Q: What does HSE06+D3 give for C₆H₂Ga₂Cl₂O₄ [P1̄] (+0.8% [100] uniaxial strain)?
A: The unit cell dimension a is 4.795 Å, the b lattice parameter is 6.122 Å, the lattice constant c is 7.653 Å, the crystal density is 2.716 g/cc, the mean NN distance is 1.437 Å and the shortest Cl–neighbor distance in the first coordination shell is 2.123 Å.

Q: What does HSE06 give for ordered Mg₀.₃₇₅Hg₀.₆₂₅S [R3m]?
A: The unit cell dimension a is 4.130 Å, the lattice constant c is 80.40 Å, the crystal density is 5.590 g/cc, the mean NN distance is 2.502 Å, the shortest Hg–neighbor distance in the first coordination shell is 2.549 Å and the longest Hg–neighbour distance in the first coordination sphere is 2.565 Å.

Task: estimate the r²SCAN result for Ba2PbZr3O9 [C2].
Answer: unit cell dimension a 10.27 Å, b lattice parameter 5.967 Å, lattice constant c 7.263 Å, crystal density 6.713 g/cc, mean NN distance 2.197 Å and ∠(a, c) of the conventional cell 90.09 °

Q: What does r²SCAN give for BaScCuSe₃ [Cmcm] (-1.5% [100] uniaxial strain)?
A: The unit cell dimension a is 4.004 Å, the b lattice parameter is 14.01 Å, the lattice constant c is 10.27 Å, the crystal density is 5.566 g/cc, the mean NN distance is 2.612 Å and the shortest Sc–neighbor distance in the first coordination shell is 2.727 Å.

Q: What does HSE06+D3 give for fcc Ar [Fm-3m] (+1.6% biaxial strain in the (111) plane)?
A: The unit cell dimension a is 5.589 Å, the crystal density is 1.520 g/cc, the mean NN distance is 3.924 Å, the shortest Ar–neighbor distance in the first coordination shell is 3.924 Å, the longest Ar–neighbour distance in the first coordination sphere is 3.981 Å and the out-of-plane strain ε⊥ for the (111) orientation is -0.588 %.
Experiment gives unstrained Ar (fcc, Fm-3m) a = 5.311 Å (0 K). Experiment gives unstrained Ar (solid, Fm-3m) a density of 1.8 g/cm³ (solid, below 84 K).

Task: estimate the PBEsol result for Sb₄MnSe₈ [R3̄m].
Answer: unit cell dimension a 7.783 Å, lattice constant c 18.51 Å, crystal density 6.022 g/cc, mean NN distance 2.692 Å, shortest Sb–neighbor distance in the first coordination shell 2.807 Å and longest Sb–neighbour distance in the first coordination sphere 2.872 Å

Q: What does r²SCAN give for SrCd₆ZnAg₃ [Amm2] (pressure: 4 GPa)?
A: The unit cell dimension a is 4.485 Å, the b lattice parameter is 7.793 Å, the lattice constant c is 13.10 Å, the crystal density is 8.348 g/cc, the mean NN distance is 2.765 Å and the shortest Cd–neighbor distance in the first coordination shell is 2.672 Å.

Q: What does r²SCAN give for Hg₃ZnS₂Se₂ [P3m1]?
A: The unit cell dimension a is 4.164 Å, the lattice constant c is 13.92 Å, the crystal density is 7.066 g/cc, the mean NN distance is 2.526 Å, the shortest Zn–neighbor distance in the first coordination shell is 2.449 Å and the longest Zn–neighbour distance in the first coordination sphere is 2.481 Å.